Compound	Symmetry	Theory	Remark	Result
monoclinic Sr4Te2BrCl3	Cm	r²SCAN	without LO-TO splitting	highest phonon wavenumber at q = 0 (without LO–TO splitting) 183 cm-1
rhombohedral ZnGa2GeO6	R3	GGA-PBEsol	-	E_form -1.8 eV per atom